{"compound": "HfZrI₄Cl₂", "space_group": "C2", "system": "(001)-plane biaxial strain: +2%", "method": "rev-vdW-DF2", "remark": "doubtful", "DOS within ~0.2 eV of E_F [states/eV per atom]": 0.517}
{"compound": "TiV3In2Ge2", "space_group": "P3m1", "method": "DFT-r2SCAN", "DOS within ~0.2 eV of E_F [states/eV per atom]": 0.868}
{"compound": "intermetallic WPt₅", "space_group": "P4/mmm", "system": "at p = 5 GPa", "method": "vdW-DF3-opt1", "DOS within ~0.2 eV of E_F [states/eV per atom]": 1.184}
{"compound": "Mo4WAl", "space_group": "C2/m", "method": "HSEsol+SOC", "DOS within ~0.2 eV of E_F [states/eV per atom]": 0.399}